Computed values

Ta3Pd (space group Cmmm), (100) surface, 3.4 Å film
functional: mBEEF
work function: 4.27 eV

Mg2LaZn2, (100) film, about 9 Å thick (on the ordered crystal's own axes), with Sc for the outermost La
functional: r2SCAN meta-GGA
work function: 3.61 eV

Ga₂CuBa₈ (space group C2/m, no. 12), (110) surface, 10.8 Å thick
functional: DFT-LDA
work function: 0.56 eV

Pd₂SrSb₂ (space group P4/nmm, no. 129), (100) surface, 9.3 Å thick
functional: HSEsol
work function: 4.09 eV

FePTe (space group P2₁/c, no. 14), (001) surface, 13.7 Å thick
functional: HISS
work function: 4.84 eV

HfSbS₄ (space group C2/m, no. 12), freestanding sheet, layer count 2
functional: r2SCAN+rVV10
remark: doubtful
work function: 5.96 eV

Pd8CuSi2 (space group Immm), (001) surface, 11.4 Å film
functional: TASK
work function: 4.67 eV

Zr₂MgN (space group R3m, no. 160), (11-20) surface, 9.8 Å thick
functional: HSE06 hybrid DFT
work function: 3.10 eV